Calculated properties

Si(100)-(2×1) with one Si–OH and one Si–H per dimer and all Si–OH sites along the same edge of the row, reaction aniline → NHPh* + H* (by N-H scission, opening one of the surface's Si-Si bonds), surface cell area 1.18 nm²; r2SCAN+rVV10 (remark: the saddle covers only part of the step); H-Si distance at the transition state (a bond that the reaction forms): 2.39 Å; N-Si distance at the transition state (a bond that the reaction forms): 1.96 Å; N-H distance at the transition state (a bond that the reaction breaks): 1.03 Å; Si-Si distance at the transition state (a bond that the reaction breaks): 3.34 Å; lower bound on the transition state's imaginary frequency: 119 cm-1; zero-point correction to the transition-state energy (relative to the separated reactants): 0.03 eV
otherwise adsorbate-free Si(001)-(2×1), reaction SiH2* → SiH* + H* (decomposition of an adsorbed fragment; the group's H moves to a surface Si atom that is bonded to its site) bridging neighbouring atoms of two dimers in one row (Si and Ge), 2.36 nm² supercell; r2SCAN+rVV10; H-Si distance at the transition state (a bond that the reaction forms): 1.65 Å; Si-H distance at the transition state (a bond that the reaction breaks): 1.88 Å; lower bound on the transition state's imaginary frequency: 263 cm-1
amorphous SiO2 after drying, with exposed, strained Si and a free OH coverage of 1.4 per nm², reaction SiH4 → SiH3* + H*, surface cell area 1.45 nm²; r2SCAN+rVV10 (remark: one patch of a glass that a learned potential made; the slab has a lower form); H-Si distance at the transition state (a bond that the reaction forms): 1.68 Å; Si-O distance at the transition state (a bond that the reaction forms): 2.12 Å; Si-O distance at the transition state (a bond that the reaction breaks): 1.79 Å; lower bound on the transition state's imaginary frequency: 139 cm-1